DFT results

Within DFT (PBEsol), PtS (P42/mmc) (at 9 GPa) is found to have a wavenumber of the lowest-lying optical phonon at the Brillouin zone centre (negative if imaginary) of 108.2 cm-1. trigonal PtSi₄C₄Sn (P3m1, No. 156) (+1% (112̄0) biaxial strain) was studied in r2SCAN meta-GGA, where its wavenumber of the lowest-lying optical phonon at the Brillouin zone centre (negative if imaginary) equals 54.48 cm-1. BeZn3S4 (P-4m2) was studied in r2SCAN meta-GGA, where its wavenumber of the lowest-lying optical phonon at the Brillouin zone centre (negative if imaginary) equals 82.85 cm-1, its ⟨ε_∞⟩ equals 5.314, its mean long-wavelength refractive index equals 2.305 and its refractive index difference n_e − n_o equals 0.017. Within HSE06 hybrid DFT, LaAuGa2 (R-3m) is found to have a wavenumber of the lowest-lying optical phonon at the Brillouin zone centre (negative if imaginary) of 71.03 cm-1. Within HSEsol, epsilon-FeSi-type nickel monosilicide is found to have a wavenumber of the lowest-lying optical phonon at the Brillouin zone centre (negative if imaginary) of 110.5 cm-1. trigonal SnNbAsO₆ (P312, No. 149) was studied in HSE06 hybrid DFT, where its wavenumber of the lowest-lying optical phonon at the Brillouin zone centre (negative if imaginary) equals -209.7 cm-1. Within PET-OMAD-S (machine-learned potential), tetragonal Cu₂InAlS₄ (I4̄2m, No. 121) is found to have a wavenumber of the lowest-lying optical phonon at the Brillouin zone centre (negative if imaginary) of 68.85 cm-1. Within r2SCAN meta-GGA, scheelite-type calcium molybdenum oxide (+3% (110) biaxial strain) is found to have a wavenumber of the lowest-lying optical phonon at the Brillouin zone centre (negative if imaginary) of 106.5 cm-1, a ⟨ε_∞⟩ of 3.640 and a mean long-wavelength refractive index of 1.908. As measured, unstrained CaMoO4 (powellite, I41/a) has a refractive index of 1.97 (at 589 nm, anisotropic crystal). hexagonal SrPdAg₄ (P6̄m2, No. 187) was studied in r2SCAN meta-GGA, where its wavenumber of the lowest-lying optical phonon at the Brillouin zone centre (negative if imaginary) equals 57.52 cm-1. rhombohedral Cd₄ZnSe₂Te₃ (R3m, No. 160) was studied in r2SCAN meta-GGA, where its wavenumber of the lowest-lying optical phonon at the Brillouin zone centre (negative if imaginary) equals 22.16 cm-1, its orientation-averaged phonon thermal conductivity at 300 K equals 3.808 W m⁻¹ K⁻¹, its κ_lat ⊥ c at 300 K equals 4.118 W m⁻¹ K⁻¹ and its mean κ_lat of the monoisotopic crystal at T = 300 K equals 3.856 W m⁻¹ K⁻¹. V2Al (Cmcm) was studied in PET-OMat-S (machine-learned potential), where its wavenumber of the lowest-lying optical phonon at the Brillouin zone centre (negative if imaginary) equals 141.5 cm-1. Within PET-OMat-S+D3(BJ) (machine-learned potential), rutile germanium(IV) oxide (P4₂/mnm, No. 136) (+4.5% [001]/[110] shear strain) is found to have a wavenumber of the lowest-lying optical phonon at the Brillouin zone centre (negative if imaginary) of 110.4 cm-1.